First-principles data

formula	symmetry	theory	remark	enthalpy of formation [eV/atom]
Ce2Li2O2TeS	Imma, No. 74	SOGGA	-	-2.2
Mo5Ni6Al	Immm, No. 71	MACE-MPA-0 (machine-learned potential)	-	-0.1
TiSnTaSe6	P3m1, No. 156	optB88-vdW	doubtful: it includes the strain energy of another functional's geometry	-0.7
CoWAs2	P6_3/mmc, No. 194	HSE06	-	-0.1
LaFePdSb2	P4/nmm, No. 129	SevenNet-0 (machine-learned potential)	-	-0.7
HfPt2Se3Te3	P3m1	r2SCAN+D3(BJ)	-	-0.6
Co3AsO8	R-3m, No. 166	r2SCAN	-	-1.2
Sn5S2Te3	R-3m	PBEsol	-	-0.3
CsReCl6	R-3m	MACE-MPA-0 (machine-learned potential)	-	-1.2
MgRuGa	Cmcm, No. 63	optB88-vdW	doubtful: it includes the strain energy of another functional's geometry	-0.2
Re3Pb	P4mm, No. 99	MACE-MPA-0 (machine-learned potential)	-	1.1
YPdSi	P63/mmc	PBEsol	-	-1.0